Computed values

We ran DFT (r2SCAN) on the monoclinic Zn7Pd4La3 (20-1) surface (space group C2/m, #12) and found that its surface formation energy is 1.01 J m-2.
When tetragonal La2BaSiO3N2 (space group P4/mbm, #127) is calculated with r2SCAN+rVV10, the ρ is 6.45 g/cc, the E_hull (compound itself excluded from the hull) is 62 meV/atom and the cohesive energy per atom is 6.38 eV atom⁻¹.
When the (201) surface of Fe3B2 (space group P4/mbm) is calculated with DFT (r2SCAN), the workfunction is 5.01 eV.
We ran r2SCAN+rVV10 on tetragonal PdNi2Nb (space group I4/mmm, #139) and found that its E_f is -0.27 eV atom⁻¹.